trigonal Cd5HgSe2Te4 (P3m1, #156) | PBEsol | second-order elastic constant C44: 11.70 GPa | VRH Poisson's ratio: 0.359 | polycrystalline longitudinal elastic wave velocity vl: 3.170 km/s | S-wave velocity of the polycrystalline material: 1.485 km/s | Debye temperature from elastic constants: 156.5 K
tetragonal AsCaNNi (P4/nmm, #129) | PET-OMat-S (machine-learned potential) | second-order elastic constant C44: 57.48 GPa | VRH Poisson's ratio: 0.318 | polycrystalline longitudinal elastic wave velocity vl: 5.681 km/s | S-wave velocity of the polycrystalline material: 2.932 km/s | Debye temperature from elastic constants: 394.7 K
trigonal Al7GaSb8 (P3m1, #156) | PET-OMAD-S (machine-learned potential) | second-order elastic constant C44: 22.82 GPa | VRH Poisson's ratio: 0.278 | HV (empirical estimate): 4.017 GPa | polycrystalline longitudinal elastic wave velocity vl: 4.434 km/s | S-wave velocity of the polycrystalline material: 2.458 km/s | Debye temperature from elastic constants: 265.2 K
TiIn3 (I4/mmm) | PET-OMAD-S (machine-learned potential) | second-order elastic constant C44: 41.05 GPa | VRH Poisson's ratio: 0.273 | polycrystalline longitudinal elastic wave velocity vl: 4.207 km/s | S-wave velocity of the polycrystalline material: 2.351 km/s | Debye temperature from elastic constants: 284.9 K
tetragonal AlGa4N5 (I-4, #82) | PET-OMAD-S (machine-learned potential) | second-order elastic constant C44: 143.8 GPa | VRH Poisson's ratio: 0.264 | HV (empirical estimate): 15.48 GPa | polycrystalline longitudinal elastic wave velocity vl: 7.570 km/s | S-wave velocity of the polycrystalline material: 4.289 km/s | Debye temperature from elastic constants: 634.7 K
CaLaCuGa (F-43m) | HSE06 | second-order elastic constant C44: 33.53 GPa | VRH Poisson's ratio: 0.265 | polycrystalline longitudinal elastic wave velocity vl: 4.016 km/s | S-wave velocity of the polycrystalline material: 2.272 km/s | Debye temperature from elastic constants: 256.8 K
Rb2ZnGeSe4 (I-42m) | PET-MAD-S 1.6 (machine-learned potential) | second-order elastic constant C44: 11.85 GPa | VRH Poisson's ratio: 0.250 | polycrystalline longitudinal elastic wave velocity vl: 3.124 km/s | S-wave velocity of the polycrystalline material: 1.803 km/s | Debye temperature from elastic constants: 195.4 K
tetragonal InWZr2 (P4/mmm, #123) | PET-OMat-S (machine-learned potential) | second-order elastic constant C44: 57.20 GPa | VRH Poisson's ratio: 0.309 | polycrystalline longitudinal elastic wave velocity vl: 4.353 km/s | S-wave velocity of the polycrystalline material: 2.289 km/s | Debye temperature from elastic constants: 277.5 K